4H-SiC (space group P6$_{3}$mc), initial structure: P63mc | PET-OMAD-S (machine-learned potential) | energy relative to the R3m structure -729.3 meV/atom